First-principles data

CoIr₂Zr₄ [R3̄m, #166]; DFT (r2SCAN); electronic density of states near the Fermi level (within about 0.2 eV) 0.525 states/eV per atom; spin polarization around the Fermi energy 31.03 %; highest spin magnetic moment among all atomic sites 1.566 μB
GaMg₂N [R3̄m, #166]; BEEF-vdW; electronic density of states near the Fermi level (within about 0.2 eV) 0.276 states/eV per atom; Fermi-surface average of v_F 5.651 10⁵ m/s; modulus of rigidity (Hill average) 32.03 GPa; VRH Young's modulus 81.26 GPa; C11 156.3 GPa; C12 40.37 GPa
GaAg₈ [I4/mmm, #139], on the lattice of Ag8Pb; DFT (PBEsol) (remark: doubtful); electronic density of states near the Fermi level (within about 0.2 eV) 0.328 states/eV per atom
SnAgRhZr [F4̄3m, #216]; BLYP; electronic density of states near the Fermi level (within about 0.2 eV) 0.382 states/eV per atom; Fermi-surface average of v_F 2.877 10⁵ m/s
Mo₂Nb₂CN₃ [P3m1, #156], at 6 GPa; DFT (PBEsol); electronic density of states near the Fermi level (within about 0.2 eV) 0.399 states/eV per atom
Pb₇Gd₃ [Cmmm, #65]; DFT (PBEsol); electronic density of states near the Fermi level (within about 0.2 eV) 0.631 states/eV per atom; spin polarization around the Fermi energy -30.26 %; highest spin magnetic moment among all atomic sites 7.011 μB
CoTi₂Si₂ [P4/mbm, #127]; DFT (PBEsol); electronic density of states near the Fermi level (within about 0.2 eV) 0.508 states/eV per atom; modulus of rigidity (Hill average) 121.3 GPa; VRH Young's modulus 297.3 GPa; C11 315.9 GPa; C12 132.3 GPa; C13 109.4 GPa
CuAuPt₄Co₂ [P4mm, #99]; DFT (r2SCAN); electronic density of states near the Fermi level (within about 0.2 eV) 0.728 states/eV per atom; spin polarization around the Fermi energy -50.86 %; highest spin magnetic moment among all atomic sites 2.232 μB